DFT results

With r²SCAN+rVV10, we obtain for Cr1 Sn2 Te6 Tl3 [C2/m, #12] a formation energy from the elements of -0.33 eV/atom.

Calculations on C16H16N4O [P-1, #2] with r²SCAN+rVV10 yield a formation energy from the elements of -0.03 eV/atom.

With hybrid DFT (HSE06), we obtain for Bi2 O6 S1 [C2/c, #15] a calculated band gap E_g of 4.03 eV.

Calculations on Ge1 Li2 Pb1 S4 [I-42m, #121] with GW (G₀W₀@r²SCAN) yield a calculated smallest direct band-gap energy E_g,dir of 3.59 eV, a quasiparticle renormalization factor Z at the VBM of 0.76, a spectral weight of the quasiparticle peak at the CBM of 0.79, a calculated band gap with SOC of 2.68 eV and a calculated E_g^dir (with SOC) of 2.75 eV. When it is measured, the band gap is 2.41 eV (tetragonal).

With GW (G₀W₀@r²SCAN), we obtain for CsCdAuS2 [Cmme] a calculated band gap E_g of 3.65 eV. In experiments on CsCdAuS2 (phase not stated), the band gap is 3.0 eV.

Calculations on Cl6 Cs2 Ga1 La1 [Fm-3m, #225] with r²SCAN+rVV10 yield a highest Cl NQR frequency of 2.33 MHz.

Calculations on double perovskite La2ZnMnO6 with r²SCAN+U yield a 46 component of the elastic stiffness tensor in Voigt notation of -0.1 GPa.

With hybrid DFT (HSE06), we obtain for Ni1 O6 Sr2 Te1 [P2_1/c, #14] a maximum absolute site-projected moment within Ni spheres of 1.73 μ_B.

Calculations on As2 Ca1 Ni2 Sr1 [P-3m1, #164] with DFT (r2SCAN) yield an incompressibility of 78 GPa.

With r²SCAN+rVV10 shifted to the HSE06 gap, we obtain for Cu1 Rb3 Te2 [R-3c, #167] an E_onset (direct absorption, α = 1/μm) of 3.57 eV, a calculated absorption threshold measured from the band-gap energy of 0.77 eV, an E_onset (direct absorption, α = 10/μm) of 3.79 eV, a linear absorption coefficient (direct transitions, 589 nm) of 0.00 per μm and an ideal solar cell efficiency η (thickness L = 0.5 μm, direct absorption) of 1.4 %.

With DFT (r2SCAN), we obtain for Pt5GaSi [P4/mmm] an incompressibility of 233 GPa.

With DFT (r2SCAN), we obtain for AmBrF [P4/nmm] a m_h (∥ ab) of 28 m0.

Calculations on ScPaTiO6 [P-31c] with DFT (r2SCAN) yield an energy above the hull (EAH) of 52 meV per atom, an E_coh of 7.23 eV/atom, a density of 6.27 g/cc and a spin-orbit-corrected formation energy per atom of -3.670 eV/atom.

Calculations on sulphotsumoite (Bi3Te2S) with r²SCAN+rVV10 yield a shear modulus of elasticity of 18.6 GPa, a Young's modulus E of 47.1 GPa, a Poisson's coefficient ν of 0.27, a density of 7.83 g/cc, a bulk modulus of 30.3 GPa and a universal elastic anisotropy index of 2.3. When it is measured, the density is 8.03 g/cm³ (sulphotsumoite, from X-ray cell).

With r²SCAN+rVV10, we obtain for C4H16Cd2O15S [C2/c, #15] an energy above the hull (EAH) of 72 meV per atom, an E_coh of 4.14 eV/atom and a density of 2.63 g/cc.

Calculations on manganese(IV) sulfate [R3, #146] with hybrid DFT (HSE06) yield a calculated band gap E_g of 1.97 eV.

Calculations on Cd1 H1 K2 P1 [P2_1/m, #11] with r²SCAN shifted to the HSE06 gap yield a long-wavelength refractive index of 2.35, an ion-clamped dielectric constant of 5.51, an optical constant n at 589 nm of 2.67, a birefringence in the long-wavelength limit of 0.243, an optical birefringence at 589 nm of 0.483 and an E_onset (direct absorption, α = 1/μm) of 2.30 eV.

With DFT (r2SCAN), we obtain for Ca3 Pd4 Zn4 [Immm, #71] a color coordinate L* of 85, an a* of -1, a b* value of 10 and a CIELAB chroma C* of 10.

Calculations on NaCuCrSe3 [P21/m] with DFT (r2SCAN) yield a Cu magnetic moment of -0.09 μ_B and a Cr magnetic moment of 2.85 μ_B.

With DFT (r2SCAN), we obtain for Hf4 In1 N3 [P6_3/mmc, #194] an incompressibility of 198 GPa.

With DFT (r2SCAN), we obtain for CaB2O4 [Pbcn] a shear modulus of elasticity of 41.1 GPa, a Young's modulus E of 106 GPa, a Poisson's coefficient ν of 0.29, a density of 2.71 g/cc, a bulk modulus of 71.9 GPa and a universal elastic anisotropy index of 3.1. Experimentally, it has a density of 2.715 g/cm³ (single crystal, X-ray density, X-ray diffraction).

With r²SCAN+rVV10, we obtain for NbF5 [Pnma] a m_e*[100] of 2.3 m0 and an electron effective mass along c of 5.6 m0.

With r²SCAN+U shifted to the HSE06 gap, we obtain for Ba2 Cr1 O6 Ta1 [Fm-3m, #225] a long-wavelength refractive index of 2.14, an ion-clamped dielectric constant of 4.59, an optical constant n at 589 nm of 2.19, an Abbe number of 31, an E_onset (direct absorption, α = 1/μm) of 4.69 eV and a calculated absorption threshold measured from the band-gap energy of 0.69 eV.

Calculations on Au4 Cu1 Ge1 [C2/m, #12] with DFT (r2SCAN) yield a calculated band gap E_g of 0.00 eV.